Q: What does r²SCAN-D4//ωB97X-D3(BJ) give for the prereaction complex for the ligand exchange WOF4(g) + Al(C2H5)3(g) → WO(C2H5)F3(g) + Al(C2H5)2F(g) (singlet) (remark: not checked against measurements)?
A: The enthalpy change from the free reactants at 298 K is -41.9 kJ/mol.

Task: estimate the ωB97M-V//ωB97X-D3(BJ) result for the product-side complex in the gas-phase protolytic ligand exchange PtF6 + HBr → PtBrF5 + HF (triplet) (remark: not checked against measurements; strong spin-orbit coupling is left out).
Answer: enthalpy change from the free reactants at 298 K -192.2 kJ/mol

Task: estimate the r²SCAN-D4//ωB97X-D3(BJ) result for the reactant complex of the gas-phase protolysis MoHCp(CO)3 + HCOOH → MoH(HCOO)(CO)3 + CpH (singlet) (remark: not checked against measurements).
Answer: enthalpy change from the free reactants at 298 K -19.3 kJ/mol

Q: What does ωB97M-V//ωB97X-D3(BJ) give for the reactant complex of the gas-phase abstraction Cu(dmap)2 + OH → Cu(CH3N(CH3)CHCH(CH3)O)(dmap) + H2O (singlet; dmap: 1-dimethylamino-2-propoxide) (remark: not checked against measurements)?
A: The enthalpy change from the free reactants at 298 K is -65.8 kJ/mol.

Q: What does r²SCAN-D4//ωB97X-D3(BJ) give for the reactant complex of the gas-phase protolysis W(OH)2Cl4 + H2O → W(OH)3Cl3 + HCl (singlet) (remark: not checked against measurements)?
A: The enthalpy change from the free reactants at 298 K is -53.1 kJ/mol.

Q: What does ωB97M-V//ωB97X-D3(BJ) give for the reactant complex of the gas-phase reaction Al(CH3CH(CH3)O)(CH3)2 + Si(OH)3(Si(OH)3) → Al(CH3CH(CH3)O)(Si(OH)3)(CH3) + Si(OH)3(CH3) (singlet; second reactant: a molecular model of an oxygen vacancy, which is an Si-Si bond; surface modeled: silica) (remark: not checked against measurements)?
A: The enthalpy change from the free reactants at 298 K is -121.9 kJ/mol.

Task: estimate the r²SCAN-D4//ωB97X-D3(BJ) result for the product complex for the gas-phase abstraction reaction Ga(C2H5)3 + O → Ga(CH3CH)(C2H5)2 + OH (triplet) (remark: not checked against measurements).
Answer: enthalpy change from the free reactants at 298 K -261.9 kJ/mol

Task: estimate the PW6B95-D3(BJ)//ωB97X-D3(BJ) result for an intermediate of the gas-phase ligand exchange IrF6 + In(CH3)3 → Ir(CH3)F5 + In(CH3)2F (quartet, whose only reacting bonds are the old Ir-F and the new In-F) (remark: not checked against measurements; strong spin-orbit coupling is left out).
Answer: enthalpy change from the free reactants at 298 K -202.7 kJ/mol

Task: estimate the ωB97M-V//ωB97X-D3(BJ) result for the entrance-channel complex of the gas-phase RuO(NH2)2F2 + NH3 → RuO(NH2)3F + HF protolysis (singlet) (remark: not checked against measurements).
Answer: enthalpy change from the free reactants at 298 K -24.8 kJ/mol

Task: estimate the ωB97M-V//ωB97X-D3(BJ) result for the entrance-channel complex of the gas-phase Zn(C2H5)(OH) + H2O → Zn(OH)2 + C2H6 protolysis (singlet) (remark: not checked against measurements).
Answer: enthalpy change from the free reactants at 298 K -44.7 kJ/mol

Q: What does PBE0-D3(BJ)//ωB97X-D3(BJ) give for the product complex (PC) for the ligand exchange HfCl4(g) + Ga(CH3)3(g) → Hf(CH3)Cl3(g) + Ga(CH3)2Cl(g) (singlet) (remark: not checked against measurements)?
A: The enthalpy change from the free reactants at 298 K is -49.1 kJ/mol.

Task: estimate the PBE0-D3(BJ)//ωB97X-D3(BJ) result for the reactant complex of the gas-phase ligand exchange TaCp(CO)4 + AlH3 → TaH(CO)4 + AlH2Cp (singlet) (remark: not checked against measurements).
Answer: enthalpy change from the free reactants at 298 K -41.1 kJ/mol

Q: What does ωB97M-V//ωB97X-D3(BJ) give for the entrance-channel complex of the gas-phase IrClF5 + HCl → IrCl2F4 + HF protolysis (quartet) (remark: not checked against measurements; strong spin-orbit coupling is left out)?
A: The enthalpy change from the free reactants at 298 K is -7.9 kJ/mol.

Q: What does r²SCAN-D4//ωB97X-D3(BJ) give for an intermediate of the gas-phase ligand exchange WOF4 + In(CH3)3 → WO(CH3)F3 + In(CH3)2F (singlet, with both the old and the new bonds) (remark: not checked against measurements)?
A: The enthalpy change from the free reactants at 298 K is -38.2 kJ/mol.

Q: What does PW6B95-D3(BJ)//ωB97X-D3(BJ) give for the product complex (PC) for the ligand exchange SiHF3(g) + AlH3(g) → SiH2F2(g) + AlH2F(g) (singlet) (remark: not checked against measurements)?
A: The enthalpy change from the free reactants at 298 K is -82.8 kJ/mol.

Task: estimate the PBE0-D3(BJ)//ωB97X-D3(BJ) result for the pre-reaction complex of the gas-phase oxidative addition RuH2(PF3)3 + SiH2Cl2 → RuH2(SiH2Cl)Cl(PF3)3 (singlet) (remark: not checked against measurements).
Answer: enthalpy change from the free reactants at 298 K -123.6 kJ/mol

Q: What does PBE0-D3(BJ)//ωB97X-D3(BJ) give for the reactant complex of the gas-phase ligand exchange Ru(CH3)Cp(CO)2 + Al(CH3)3 → Ru(CH3)2(CO)2 + Al(CH3)2Cp (singlet) (remark: not checked against measurements)?
A: The enthalpy change from the free reactants at 298 K is -31.2 kJ/mol.

Q: What does ωB97M-V//ωB97X-D3(BJ) give for an intermediate complex in the gas-phase oxidative addition reaction of Mo(C6H6)(CO)2 with CH4 yielding MoH(C6H6)(CH3)(CO)2 (singlet, with both the old and the new bonds, off the path) (remark: not checked against measurements)?
A: The enthalpy change from the free reactants at 298 K is -39.3 kJ/mol.

Task: estimate the PBE0-D3(BJ)//ωB97X-D3(BJ) result for the reactant adduct of the vapor-phase abstraction step IrH(PF3)4 + H → Ir(PF3)4 + H2 (doublet) (remark: not checked against measurements; strong spin-orbit coupling is left out).
Answer: enthalpy change from the free reactants at 298 K -0.5 kJ/mol

Q: What does PBE0-D3(BJ)//ωB97X-D3(BJ) give for the prereaction complex for the ligand exchange WH(O)F3(g) + AlH3(g) → WH2(O)F2(g) + AlH2F(g) (singlet) (remark: not checked against measurements)?
A: The enthalpy change from the free reactants at 298 K is -110.5 kJ/mol.

Q: What does PBE0-D3(BJ)//ωB97X-D3(BJ) give for the product complex of the gas-phase abstraction Ti(CH3CH(CH3)O)4 + OH → Ti(CH3CH(CH3)O)3(CH3C(CH3)O) + H2O (doublet) (remark: not checked against measurements)?
A: The enthalpy change from the free reactants at 298 K is -145.9 kJ/mol.

Task: estimate the ωB97M-V//ωB97X-D3(BJ) result for the product complex (PC) for the ligand exchange ZrF4(g) + GeH4(g) → ZrHF3(g) + GeH3F(g) (singlet) (remark: not checked against measurements).
Answer: enthalpy change from the free reactants at 298 K 102.0 kJ/mol

Q: What does PW6B95-D3(BJ)//ωB97X-D3(BJ) give for an intermediate of the gas-phase silylation Pt(acac)2 + SiHCl3 → Pt(SiCl3)(acac) + Hacac (singlet, whose only reacting bonds are the old Pt-O and the new Pt-Si; Hacac: acetylacetone (enol), acac: acetylacetonate) (remark: not checked against measurements)?
A: The enthalpy change from the free reactants at 298 K is -48.1 kJ/mol.

Q: What does ωB97M-V//ωB97X-D3(BJ) give for an intermediate of the gas-phase ligand exchange InH2Cl + BH3 → InH3 + BH2Cl (singlet, with both the old and the new bonds) (remark: not checked against measurements)?
A: The enthalpy change from the free reactants at 298 K is -79.7 kJ/mol.

Task: estimate the PBE0-D3(BJ)//ωB97X-D3(BJ) result for the reactant complex of the gas-phase protolysis MoO2(acac)2 + HN(CH3)2 → MoO2(N(CH3)2)(acac) + Hacac (singlet; Hacac: acetylacetone (enol), acac: acetylacetonate) (remark: not checked against measurements).
Answer: enthalpy change from the free reactants at 298 K -30.8 kJ/mol

Q: What does ωB97M-V//ωB97X-D3(BJ) give for the product complex for the gas-phase abstraction reaction RhH(PF3)4 + CH3 → Rh(PF3)4 + CH4 (doublet) (remark: not checked against measurements)?
A: The enthalpy change from the free reactants at 298 K is -123.0 kJ/mol.

Q: What does ωB97M-V//ωB97X-D3(BJ) give for the CoCl2···Si2H6 precursor complex on the gas-phase silylation pathway to Co(SiH3)Cl + SiH3Cl (quartet) (remark: not checked against measurements)?
A: The enthalpy change from the free reactants at 298 K is -33.1 kJ/mol.

Task: estimate the PW6B95-D3(BJ)//ωB97X-D3(BJ) result for an intermediate of the gas-phase ligand exchange Ti(CH3)Br3 + Al(CH3)3 → Ti(CH3)2Br2 + Al(CH3)2Br (singlet, with both the old and the new bonds) (remark: not checked against measurements).
Answer: enthalpy change from the free reactants at 298 K -40.7 kJ/mol

Q: What does PW6B95-D3(BJ)//ωB97X-D3(BJ) give for the product complex of the gas-phase ligand exchange Ir(hfac)(CO)2 + SiH3N(CH3)2 → Ir(N(CH3)2)(CO)2 + SiH3OC(CF3)(CHC(CF3)(O)) (singlet; hfac: hexafluoroacetylacetonate) (remark: not checked against measurements)?
A: The enthalpy change from the free reactants at 298 K is -30.1 kJ/mol.

Q: What does PBE0-D3(BJ)//ωB97X-D3(BJ) give for the entrance-channel complex of the gas-phase abstraction reaction Sc(N(CH3)2)3 + H -> Sc(CH3NCH2)(N(CH3)2)2 + H2 (doublet) (remark: not checked against measurements)?
A: The enthalpy change from the free reactants at 298 K is -92.9 kJ/mol.

Task: estimate the r²SCAN-D4//ωB97X-D3(BJ) result for the reactant complex of the gas-phase abstraction RhH(CO)4 + F → Rh(CO)4 + HF (doublet) (remark: not checked against measurements).
Answer: enthalpy change from the free reactants at 298 K -155.7 kJ/mol

Task: estimate the PBE0-D3(BJ)//ωB97X-D3(BJ) result for the reactant complex of the gas-phase ligand exchange WH3F3 + AlH3 → WH4F2 + AlH2F (singlet) (remark: not checked against measurements).
Answer: enthalpy change from the free reactants at 298 K -107.2 kJ/mol